| formula | case | functional | scandium 4s content of the orbital containing the added electron in the relaxed negative ion [%] | scandium 3d content of the orbital containing the added electron in the relaxed negative ion [%] | portion of the geometry-optimised anion's extra-electron orbital falling outside the shells occupied in the free atoms [%] | rms radius of the added electron's orbital at the anion equilibrium geometry [angstrom] |
|---|---|---|---|---|---|---|
| gaseous Sc(NEtMe)2(OH) | name: bis(ethylmethylamido)(hydroxo)scandium | ωB97M-V//ωB97X-D3(BJ) | 36 | 31 | 28 | 2.6 |